SOGGA predicts that RbSc5Te2Se6 (space group Cm) (remark: doubtful: it includes the strain energy of another functional's geometry) has an energy of mixing from RbSc5Te8 and RbSc5Se8 in the C2/m structure of 11.38 meV/atom.